DFT results

When BaNi2Rh (space group R-3m, rhombohedral) is calculated with r2SCAN meta-GGA, the interband part of Im ε(ω) at a photon energy of 0.5 eV is 37, the interband part of Im ε(ω) at a photon energy of 0.75 eV is 41, the interband part of Im ε(ω) at a photon energy of 1 eV is 63, the interband part of Im ε(ω) at a photon energy of 1.25 eV is 32, the interband part of Im ε(ω) at a photon energy of 1.5 eV is 21 and the interband part of Im ε(ω) at a photon energy of 2 eV is 14.
We ran r2SCAN meta-GGA on RbNaInF5 (space group C2/c, monoclinic) and found that its mean atoms-in-molecules (AIM) charge on Rb is 0.92 e, its mean atoms-in-molecules (AIM) charge on Na is 0.91 e, its mean atoms-in-molecules (AIM) charge on In is 2.20 e and its mean atoms-in-molecules (AIM) charge on F is -0.80 e.